Relaxed structures from a DFT study of Cu on Y's site in Y2O3 (Ia-3); on the Y site with 6 O at a mean 2.28 Å

They can include metastable forms, forms that only their symmetry keeps from distorting, and reference structures, such as a clean host or a free molecule. Many lattices were held, and may come from another functional. Learned potentials proposed many of the starting structures, and made any amorphous part.

A supercell with the defect (1 Cu, 96 O and 63 Y atoms), relaxed in HSE06:
160
Lattice="0 -10.6089 -10.6089 -10.6089 10.6089 0 10.6089 0 -10.6089" pbc="T T T"
Y 5.313 -5.317 -21.208
O 6.785 -6.698 -20.152
O 9.559 -9.136 -19.836
O 1.399 -1.054 -19.792
Y 7.603 -5.314 -18.553
Y -2.302 -0.014 -18.58
Y 5.306 -2.662 -18.207
Y -0.009 2.651 -18.221
O 9.213 -6.363 -17.387
O 3.927 -4.28 -17.393
O 1.378 1.04 -17.418
O 6.345 -6.813 -17.274
O 1.052 -3.819 -17.303
O -1.03 -1.49 -17.308
O 3.81 -1.385 -16.973
O 6.781 -3.944 -16.934
O -1.506 1.37 -16.947
Y 7.936 -7.637 -15.9
Y 0.01 -5.325 -15.897
Y 5.288 -5.343 -15.904
Y 10.604 -5.314 -15.917
Y 2.652 -3.011 -15.915
Y -2.634 -2.315 -15.927
Y 0.003 -0.004 -15.918
Y 2.651 2.305 -15.917
O -1.473 -3.911 -14.872
O 9.13 -3.924 -14.868
O 1.494 -1.383 -14.875
O -3.911 1.357 -14.856
O 3.81 -6.799 -14.831
O 4.265 -3.852 -14.534
O -4.228 -1.528 -14.533
O 6.34 -1.494 -14.539
O 1.042 1.492 -14.539
O -1.06 3.809 -14.532
O 3.7 -10.006 -14.363
O 6.663 -6.391 -14.376
O 1.394 -4.26 -14.427
O -1.377 -1.034 -14.428
O 3.921 1.044 -14.43
Y 5.279 -7.988 -13.57
Y 0.003 -2.655 -13.612
Y -2.297 -5.302 -13.256
Y -3.006 -0.01 -13.263
Y 2.304 -0.002 -13.266
Y 7.596 -0.001 -13.259
Y -2.303 5.307 -13.264
Y 3.003 -5.32 -13.25
Y 0.026 -7.975 -12.896
Y -5.272 -2.67 -12.925
Y 5.304 -2.659 -12.916
Y 0.005 2.654 -12.917
O 1.386 -6.29 -12.087
O -3.926 -4.252 -12.088
O 6.706 -4.255 -12.103
O -6.687 -0.957 -12.131
O 3.922 -1.048 -12.11
O -1.383 1.052 -12.109
O 1.388 4.266 -12.11
O 4.277 -6.798 -11.979
O -1.052 -3.797 -11.982
O 1.044 -1.485 -11.996
O -4.245 1.498 -11.983
O 6.334 1.49 -11.989
O 4.257 3.823 -11.989
O -0.988 6.858 -11.995
O 3.823 -3.928 -11.655
O -3.84 -1.373 -11.651
O 6.784 -1.384 -11.653
O 1.492 1.385 -11.658
O -1.48 3.947 -11.656
O -1.506 -6.677 -11.633
O 1.329 -9.059 -11.448
Y 0.039 -10.542 -10.65
Y 2.627 -7.592 -10.593
Y -0.009 -5.3 -10.603
Y -2.656 -2.996 -10.595
Y -7.905 -2.299 -10.602
Y 2.648 -2.309 -10.614
Y 0.001 0 -10.613
Y 5.297 -0.004 -10.61
Y -5.298 0.052 -10.596
Y -2.636 2.316 -10.605
Y 7.954 2.299 -10.61
Y 2.655 3 -10.607
Y -5.296 5.304 -10.605
Y 0.019 5.315 -10.615
Y -2.641 7.621 -10.612
O 1.486 -3.912 -9.555
O -1.492 -1.374 -9.567
O -3.803 3.927 -9.562
O 1.514 6.697 -9.585
O -1.472 9.224 -9.58
O -6.779 1.398 -9.547
O 3.809 1.379 -9.55
O 1.03 -6.757 -9.194
O -4.266 -3.824 -9.216
O -6.322 -1.482 -9.247
O 4.26 -1.501 -9.243
O -1.037 1.494 -9.235
O 1.044 3.821 -9.236
O -4.24 6.793 -9.236
O -1.393 -4.249 -9.1
O 1.379 -1.043 -9.131
O 6.677 1.034 -9.115
O -3.917 1.057 -9.121
O -6.671 4.287 -9.094
O 3.927 4.251 -9.114
O -1.363 6.35 -9.13
Y -0.004 -2.639 -8.296
Y 5.295 2.63 -8.278
Y -5.3 2.669 -8.296
Y 0.014 7.963 -8.323
Y 2.297 -5.298 -7.954
Y -7.608 0.009 -7.969
Y 2.993 -0.011 -7.957
Y -2.981 5.303 -7.957
Y 2.305 5.294 -7.951
Y -2.299 0.003 -7.949
Y 0.004 2.648 -7.605
Y -5.297 7.94 -7.628
O -3.925 -1.053 -6.798
O 1.367 1.016 -6.813
O -1.366 4.262 -6.793
O -6.685 6.345 -6.782
O -3.928 9.542 -6.798
O 1.043 -3.804 -6.672
O -1.047 -1.482 -6.672
O -6.351 1.49 -6.686
O -4.248 3.819 -6.679
O 4.257 1.453 -6.634
O 3.809 -1.422 -6.392
O -1.511 1.391 -6.363
O 1.512 3.906 -6.355
O -3.807 6.676 -6.355
O -9.129 3.922 -6.34
Y -2.652 -2.305 -5.307
Y -5.306 0.001 -5.309
Y 2.567 2.231 -5.258
Y -2.64 3.011 -5.287
Y -5.295 5.299 -5.307
Y -7.935 7.602 -5.322
Y -5.347 10.526 -5.3
Y -0.018 0.071 -5.249
O -3.819 1.381 -4.261
O -6.802 3.928 -4.261
O 1.565 -1.281 -4.233
O 0.832 1.703 -4.075
O -1.091 3.874 -3.907
O -6.343 6.801 -3.926
O -1.381 -1.06 -3.804
O -3.941 4.268 -3.803
O -9.22 6.373 -3.828
Y 0.018 -2.639 -3.036
Y -5.308 2.654 -3.002
Cu -8.011 10.008 -2.776
Y -7.602 5.311 -2.654
O -9.254 9.159 -1.609
O -1.408 1.025 -1.495
O -6.767 6.704 -1.052
